First-principles data

With MACE-MPA-0 (machine-learned potential), we obtain for Ni2Pt4Si3 (space group No. 38) (remark: doubtful: the cell and its end members may not have kept one structure) a ΔE_mix vs. P-62m Pt2Si and P-62m Ni2Si of 28.41 meV/atom.
Calculations on NiPtSi (space group No. 189) with PBEsol (remark: doubtful: the cell and its end members may not have kept one structure) yield a ΔE_mix vs. P-62m Pt2Si and P-62m Ni2Si of 27.15 meV/atom.